| Crystal | Case | Functional | Remark | Result |
|---|---|---|---|---|
| Cu2As contact to diamond(111) | - | r²SCAN with HSE06 band edges | this method failed its lab check | electron barrier 4.20 eV; hole barrier 1.10 eV |
| Hf(0001) contact to 1L-HfSe2 | - | r²SCAN+rVV10 | - | unrelaxed work of separation 1.748 J/m²; spacing 2.309 Å; work function of the contact 4.494 eV; change of vacuum level on adding the sheet 0.242 eV |
| PdSn on β-Ga2O3(001) | - | r2SCAN | - | interface energy 1.49 J/m² |
| film of Pb(111) on Ta2O5(110) | - | r²SCAN+rVV10 | this method failed a lab check: a work of adhesion's change between two substrates | work of separation 0.56 J/m²; work of adhesion (at most twice the metal's surface energy) 0.56 J/m²; contact angle 78 degrees |
| Nd(0001) (P6_3/mmc) grown on KErTe2(10-14) (R-3m) | - | r²SCAN+rVV10 | this method failed a lab check: work of separation | work of separation 1.09 J/m² |
| ZrO2 covered by Pb3Sn | - | r²SCAN with HSE06 band edges | a learned potential made the glass; doubtful | hole barrier 3.668 eV |
| HoTl(110) (Pm-3m) grown on Ba2OTe(001) (P4/nmm) | - | r²SCAN+rVV10 | - | shortest distance across 3.12 Å; interface dipole 1.29 eV |
| P63/mmc BaAgSb(11-20) on Fdd2 Sr3P4(100) | - | r²SCAN+rVV10 | - | shortest distance across 2.45 Å |
| film of CuZn(110) on VN(001) | - | r²SCAN+rVV10 | - | work of separation 1.55 J/m²; work of adhesion (at most twice the metal's surface energy) 1.55 J/m²; contact angle 92 degrees; spacing 2.24 Å |
| I-43d Cu15Si4(110) on Ia-3 Sc2O3(110) | - | r²SCAN+rVV10 | this method failed a lab check: work of separation | work of separation 1.56 J/m² |
| Sb in place of Ge or Si at the interface of C49-TiSi2(010) on Si0.5Ge0.5(001) | 1.62×10¹⁴ per cm² | r2SCAN | a lone dopant may differ; an idealized interface; this method failed its lab check | shift of the electron barrier (doped less clean) 0.08 eV |
| La2SiO5(010) (P2_1/c) grown on IrO2(110) (P4_2/mnm) | - | r²SCAN+rVV10 | this method missed its lab check | electronic permittivity of the film along the normal 3.66 |